Computed values

With HSE06 on r²SCAN geometries, we obtain for an O atom (bonded to 2 In and 1 Ga at 1.84 to 2.17 Å) in amorphous In-Ga oxide (In:Ga = 2:1) (defect-free, quenched sample 7) (remark: such values missed their lab check; a learned potential made the glass) a nuclear quadrupole coupling constant C_Q of ¹⁷O of 5.19 MHz.

With r²SCAN, we obtain for an O atom (bonded to 3 In at 2.02 to 2.16 Å) in amorphous In-Zn oxide (In:Zn = 5:1) (defect-free, quenched sample 7) (remark: such values missed their lab check; a learned potential made the glass) a nuclear quadrupole coupling constant C_Q of ¹⁷O of 5.11 MHz and a quadrupole asymmetry parameter η of 0.28.

Calculations on an O atom (bonded to 1 In and 3 Zn; to 1 In and 2 Zn without the defect; 3.17 Å from the defect) at an O vacancy (charge +2; the missing O was bonded to 1 In and 3 Zn; nearest metals In at 1.9 Å, Zn at 2.2 Å, Zn at 2.6 Å, Zn at 3.0 Å and Zn at 3.3 Å) in amorphous indium-zinc oxide (1:1 In:Zn) with LAK on r²SCAN geometries (remark: such values missed their lab check; a learned potential made the glass; includes a lasting rearrangement of the glass; the sign means little, as η is near 1) yield a nuclear quadrupole coupling constant C_Q of ¹⁷O of 2.25 MHz.

With HSE06 on r²SCAN geometries, we obtain for an O atom (bonded to 2 Ga and 1 Zn; 2.94 Å from the defect) at an O vacancy holding one H (charge -1; as H on metal; the missing O was bonded to 1 Ga and 3 Zn; nearest metals Zn at 1.7 Å, Zn at 1.9 Å, Ga at 2.2 Å, Zn at 2.6 Å and Ga at 3.2 Å) in amorphous gallium-zinc oxide (1:1 Ga:Zn) (remark: such values missed their lab check; a learned potential made the glass; metals trap two of the electrons) a nuclear quadrupole coupling constant C_Q of ¹⁷O of 5.61 MHz.

Calculations on an O atom (bonded to 4 In; 3.55 Å from the defect) at an O vacancy (charge 0; the missing O was bonded to 3 In; nearest metals In at 2.1 Å, In at 2.2 Å, In at 2.8 Å, In at 3.6 Å and In at 3.6 Å) in amorphous 10:1:1 indium-gallium-zinc oxide with r²SCAN (remark: such values missed their lab check; a learned potential made the glass; it may ionize in a larger cell; includes a lasting rearrangement of the glass; the sign means little, as η is near 1) yield a nuclear quadrupole coupling constant C_Q of ¹⁷O of -0.91 MHz and a quadrupole asymmetry parameter η of 0.94.

With LAK on r²SCAN geometries, we obtain for an O atom (bonded to 4 In; 2.35 Å from the defect) at an O vacancy (charge +2; the missing O was bonded to 4 In; nearest metals In at 2.0 Å, In at 2.3 Å, In at 2.5 Å, In at 2.6 Å and In at 3.1 Å) in amorphous 4:1:1 indium-gallium-zinc oxide (remark: such values missed their lab check; a learned potential made the glass; includes a lasting rearrangement of the glass) a nuclear quadrupole coupling constant C_Q of ¹⁷O of 1.71 MHz.

Calculations on an O atom (bonded to 3 Ga; 2.90 Å from the defect) at interstitial H (charge -1; as H on metal; nearest metals Ga at 1.6 Å, Ga at 2.3 Å, Ga at 2.8 Å, Ga at 2.9 Å and Zn at 3.0 Å) in amorphous gallium-zinc oxide (5:1 Ga:Zn) with HSE06 on r²SCAN geometries (remark: such values missed their lab check; a learned potential made the glass; usually not the lowest form at this charge) yield a nuclear quadrupole coupling constant C_Q of ¹⁷O of 6.31 MHz.

Calculations on an O atom (bonded to 1 In, 1 Ga and 1 Zn at 1.84 to 2.07 Å) in amorphous 2:3:1 indium-gallium-zinc oxide (defect-free, quenched sample 7) with HSE06 on r²SCAN geometries (remark: such values missed their lab check; a learned potential made the glass) yield a nuclear quadrupole coupling constant C_Q of ¹⁷O of 5.67 MHz.

Calculations on an O atom (bonded to 3 Ga and 1 Zn; 2.82 Å from the defect) at an O vacancy holding two H (charge 0; as two H on metals; the missing O was bonded to 1 In, 1 Ga and 1 Zn; nearest metals Zn at 2.1 Å, Ga at 2.2 Å, In at 2.6 Å, Ga at 2.8 Å and Zn at 3.1 Å) in amorphous 1:4:1 indium-gallium-zinc oxide with r²SCAN (remark: such values missed their lab check; a learned potential made the glass) yield a nuclear quadrupole coupling constant C_Q of ¹⁷O of 2.25 MHz and a quadrupole asymmetry parameter η of 0.85.

Calculations on an O atom (bonded to 2 In and 2 Ga; 2.88 Å from the defect) at an O vacancy holding two H (charge 0; as two H on metals; the missing O was bonded to 2 Ga; nearest metals Ga at 1.7 Å, Ga at 1.9 Å, Ga at 2.6 Å, In at 3.4 Å and In at 3.5 Å) in amorphous indium-gallium oxide (1:2 In:Ga) with HSE06 on r²SCAN geometries (remark: such values missed their lab check; a learned potential made the glass; includes a lasting rearrangement of the glass; the sign means little, as η is near 1) yield a nuclear quadrupole coupling constant C_Q of ¹⁷O of -2.53 MHz.

Calculations on an O atom (neighbours Ga at 1.82 Å (which has 4 O), Zn at 1.90 Å (4 O), In at 2.18 Å (5 O); 3.05 Å from the defect) at an O vacancy (charge 0; the missing O was bonded to 2 Ga and 1 Zn; nearest metals Ga at 1.7 Å, Ga at 1.7 Å, Zn at 2.8 Å, Ga at 3.2 Å and Ga at 3.3 Å) in amorphous 1:3:2 indium-gallium-zinc oxide with LAK on r²SCAN geometries (remark: such values missed their lab check; a learned potential made the glass) yield a nuclear quadrupole coupling constant C_Q of ¹⁷O of 4.66 MHz and a quadrupole asymmetry parameter η of 0.66.

With HSE06 on r²SCAN geometries, we obtain for an O atom (bonded to 1 In and 2 Ga at 1.85 to 2.09 Å) in amorphous In-Ga-Zn oxide (In:Ga:Zn = 3:2:1) (defect-free, quenched sample 8) (remark: such values missed their lab check; a learned potential made the glass) a nuclear quadrupole coupling constant C_Q of ¹⁷O of 5.03 MHz.

With LAK on r²SCAN geometries, we obtain for an O atom (bonded to 2 In and 1 Zn; 2.93 Å from the defect) at interstitial H (charge -1; as H on metal; nearest metals Zn at 1.6 Å, In at 1.9 Å, Zn at 2.5 Å, Ga at 3.5 Å and Ga at 3.5 Å) in amorphous InGaZnO4 (remark: such values missed their lab check; a learned potential made the glass; usually not the lowest form at this charge) a nuclear quadrupole coupling constant C_Q of ¹⁷O of 4.81 MHz.

Calculations on an O atom (neighbours Zn at 1.92 Å (which has 4 O), Zn at 1.93 Å (4 O), In at 2.06 Å (5 O), Zn at 2.32 Å (4 O); 3.52 Å from the defect) at an O vacancy (charge +2; the missing O was bonded to 2 In and 1 Zn; nearest metals In at 2.4 Å, In at 2.4 Å, Zn at 2.7 Å, Zn at 3.0 Å and Zn at 3.4 Å) in amorphous In-Zn oxide (In:Zn = 1:3) with LAK on r²SCAN geometries (remark: such values missed their lab check; a learned potential made the glass) yield a nuclear quadrupole coupling constant C_Q of ¹⁷O of 2.18 MHz and a quadrupole asymmetry parameter η of 0.68.

Calculations on an O atom (bonded to 3 In; to 3 In and 1 Zn without the defect; 2.81 Å from the defect) at interstitial H (charge -1; as a hydroxyl; nearest metals Zn at 2.5 Å, Zn at 2.6 Å, Zn at 2.6 Å, In at 2.7 Å and In at 2.8 Å) in amorphous indium-zinc oxide (2:1 In:Zn) with HSE06 on r²SCAN geometries (remark: such values missed their lab check; a learned potential made the glass; it may ionize in a larger cell; metals trap two of the electrons, and in HSE06 such forms are almost never as stable as charge +1) yield a nuclear quadrupole coupling constant C_Q of ¹⁷O of 2.11 MHz.

With LAK on r²SCAN geometries, we obtain for an O atom (bonded to 2 Ga and 1 Zn; 2.98 Å from the defect) at interstitial H (charge -1; as H on metal; nearest metals Zn at 1.6 Å, Zn at 1.7 Å, Zn at 2.8 Å, Ga at 3.0 Å and Zn at 3.1 Å) in amorphous gallium-zinc oxide (2:1 Ga:Zn) (remark: such values missed their lab check; a learned potential made the glass; usually not the lowest form at this charge) a nuclear quadrupole coupling constant C_Q of ¹⁷O of -5.79 MHz.

With HSE06 on r²SCAN geometries, we obtain for an O atom (bonded to 4 Ga; 3.01 Å from the defect) at interstitial H (charge +1; as a hydroxyl; nearest metals Ga at 2.4 Å, Ga at 2.5 Å, Ga at 2.9 Å, In at 3.0 Å and Ga at 3.1 Å) in amorphous indium-gallium oxide (1:5 In:Ga) (remark: such values missed their lab check; a learned potential made the glass; includes a lasting rearrangement of the glass; the sign means little, as η is near 1) a nuclear quadrupole coupling constant C_Q of ¹⁷O of -2.98 MHz.

Calculations on an O atom (bonded to 1 In and 4 Zn; 3.07 Å from the defect) at an O vacancy holding one H (charge +1; as H on metal; the missing O was bonded to 2 In and 2 Zn; nearest metals Zn at 1.9 Å, In at 2.1 Å, In at 2.2 Å, Zn at 2.7 Å and Zn at 3.4 Å) in amorphous In-Zn oxide (In:Zn = 1:2) with LAK on r²SCAN geometries (remark: such values missed their lab check; a learned potential made the glass; includes a lasting rearrangement of the glass; the sign means little, as η is near 1) yield a nuclear quadrupole coupling constant C_Q of ¹⁷O of -1.28 MHz.

With r²SCAN, we obtain for an O atom (bonded to 4 In; 2.90 Å from the defect) at an O vacancy (charge +2; the missing O was bonded to 3 In; nearest metals In at 2.3 Å, In at 2.3 Å, In at 2.6 Å, In at 3.0 Å and In at 3.5 Å) in amorphous In2O3 (remark: such values missed their lab check; a learned potential made the glass; includes a lasting rearrangement of the glass) a nuclear quadrupole coupling constant C_Q of ¹⁷O of -2.78 MHz and a quadrupole asymmetry parameter η of 0.69.

With r²SCAN, we obtain for an O atom (bonded to 4 In; 2.94 Å from the defect) at an O vacancy (charge 0; the missing O was bonded to 4 In; nearest metals In at 1.7 Å, In at 2.2 Å, In at 2.4 Å, In at 2.8 Å and In at 3.3 Å) in amorphous In-Ga oxide (In:Ga = 3:1) (remark: such values missed their lab check; a learned potential made the glass; it may ionize in a larger cell) a nuclear quadrupole coupling constant C_Q of ¹⁷O of 2.19 MHz and a quadrupole asymmetry parameter η of 0.19.

With HSE06 on r²SCAN geometries, we obtain for an O atom (bonded to 3 Ga; 2.43 Å from the defect) at an O vacancy with one H 2.6 Å away (charge -1; as H on metal; the missing O was bonded to 4 Ga; the metals nearest to the vacant site are Ga at 1.5 Å, Ga at 1.8 Å, Ga at 2.3 Å, Ga at 2.3 Å and Ga at 3.3 Å) in amorphous Ga2O3 (remark: such values missed their lab check; a learned potential made the glass; metals trap two of the electrons) a nuclear quadrupole coupling constant C_Q of ¹⁷O of 4.51 MHz.

Calculations on an O atom (bonded to 4 Zn; 3.84 Å from the defect) at interstitial H (charge +1; as a hydroxyl; nearest metals Zn at 2.4 Å, Zn at 2.4 Å, Zn at 2.5 Å, Zn at 2.5 Å and Zn at 2.7 Å) in amorphous gallium-zinc oxide (1:5 Ga:Zn) with LAK on r²SCAN geometries (remark: such values missed their lab check; a learned potential made the glass) yield a nuclear quadrupole coupling constant C_Q of ¹⁷O of 1.42 MHz.

With r²SCAN, we obtain for an O atom (bonded to 1 Ga and 3 Zn; 3.13 Å from the defect) at an O vacancy holding two H (charge +2; as one H on metal and a hydroxyl; the missing O was bonded to 3 In and 1 Zn; nearest metals In at 2.1 Å, In at 2.1 Å, Zn at 2.5 Å, In at 2.6 Å and Zn at 3.2 Å) in amorphous 2:1:3 indium-gallium-zinc oxide (remark: such values missed their lab check; a learned potential made the glass; the sign means little, as η is near 1) a nuclear quadrupole coupling constant C_Q of ¹⁷O of -4.22 MHz and a quadrupole asymmetry parameter η of 0.97.

With r²SCAN, we obtain for an O atom (bonded to 1 In and 2 Ga; 2.77 Å from the defect) at interstitial H (charge -1; as H on metal; nearest metals Ga at 1.6 Å, In at 2.0 Å, Ga at 2.7 Å, In at 2.7 Å and Ga at 3.3 Å) in amorphous indium-gallium oxide (1:1 In:Ga) (remark: such values missed their lab check; a learned potential made the glass; usually not the lowest form at this charge) a nuclear quadrupole coupling constant C_Q of ¹⁷O of 5.29 MHz and a quadrupole asymmetry parameter η of 0.63.

With HSE06 on r²SCAN geometries, we obtain for an O atom (bonded to 2 In and 1 Ga; 2.90 Å from the defect) at interstitial H (charge -1; as a hydroxyl; nearest metals Zn at 2.4 Å, Zn at 2.5 Å, In at 2.7 Å, In at 2.9 Å and In at 3.0 Å) in amorphous 2:1:2 indium-gallium-zinc oxide (remark: such values missed their lab check; a learned potential made the glass; it may ionize in a larger cell; metals trap two of the electrons, and in HSE06 such forms are almost never as stable as charge +1; includes a lasting rearrangement of the glass) a nuclear quadrupole coupling constant C_Q of ¹⁷O of 6.25 MHz.

Calculations on an O atom (bonded to 1 Ga and 2 Zn; 2.75 Å from the defect) at an O vacancy with one H 2.5 Å away (charge -1; as H on metal; the missing O was bonded to 1 Ga and 2 Zn; the metals nearest to the vacant site are Zn at 1.3 Å, Ga at 1.7 Å, Ga at 2.8 Å, Zn at 2.9 Å and Zn at 3.4 Å) in amorphous 1:3:6 indium-gallium-zinc oxide with HSE06 on r²SCAN geometries (remark: such values missed their lab check; a learned potential made the glass; metals trap two of the electrons, and in HSE06 such forms are almost never as stable as charge +1) yield a nuclear quadrupole coupling constant C_Q of ¹⁷O of 5.50 MHz.

Calculations on an O atom (bonded to 2 Ga and 1 Zn at 1.84 to 1.95 Å) (the higher in coupling of 2 such) in amorphous gallium-zinc oxide (1:2 Ga:Zn) (defect-free, quenched sample 4) with r²SCAN (remark: such values missed their lab check; a learned potential made the glass) yield a nuclear quadrupole coupling constant C_Q of ¹⁷O of 6.28 MHz and a quadrupole asymmetry parameter η of 0.48.